Al(CH3CH(CH2)CH3)2(iPr-amd) adsorbed on Al/Co-terminated CoAl(110), iPr-amd: N,N'-diisopropylacetamidinate
functional: rev-vdW-DF2
maximum Al-C bond length within the adsorbate: 2.45 angstrom
maximum C–C bond distance in the adsorbate: 1.55 angstrom
adsorbate Al–H bond length: 2.00 angstrom
adsorbate C–H bond length: 1.16 angstrom
maximum C-N bond length within the adsorbate: 1.52 angstrom
adsorbate Al–N bond length: 2.01 angstrom

Al(CH3)3 adsorbed on Al-terminated θ-CuAl2(001) precovered with 2.2 dmap per nm², 1.83 nm² cell, dmap: 1-dimethylamino-2-propoxide
functional: rev-vdW-DF2
remark: the surface itself rearranges
maximum Al-C bond length within the adsorbate: 2.00 angstrom

Al(CH3)3 on Mo(110) with 7.1 preadsorbed CH3 per nm², 1.12 nm² cell
functional: rev-vdW-DF2
maximum Al-C bond length within the adsorbate: 1.98 angstrom

Al(N(CH3)2)Cp adsorbed on Al/Sc-terminated Al3Sc(111)
functional: rev-vdW-DF2
maximum Al-C bond length within the adsorbate: 2.22 angstrom
maximum C–C bond distance in the adsorbate: 1.45 angstrom